α-cristobalite SiO2(101) with 4.9 ≡Si-OH per nm² (one OH per surface Si bearing it), etch step (*O)2SiF2 + H2O(g) → (*O)SiF2(OH) + *OH (H2O breaking the Si-O back bond; once the site has reacted with 1 HF), 1.63 nm² cell; RPBE//r2SCAN+rVV10 (remark: r2SCAN+rVV10 missed its lab check on barriers; a higher saddle may lie on the way); activation energy Ea, referenced to the adsorbed state: 1.51 eV; ΔETS (relative to the separated reactants): 1.15 eV; reverse activation energy: 0.85 eV
Si(100)-(2×1), with one H on each dimer atom, etch step (*O)(*Si)(*SiH)SiF + HF(g) → (*Si)(*SiH)SiF2···*OH (HF adding across the Si-O back bond; O inserted in one of its back bonds), 1.18 nm² cell; HSE06-D3(BJ)//r2SCAN+rVV10 with a ωB97M-V cluster correction (remark: r2SCAN+rVV10 missed its lab check on barriers); forward barrier from the adsorbed state: 1.20 eV; ΔETS vs. isolated reactants: 0.85 eV; reverse activation energy: 0.39 eV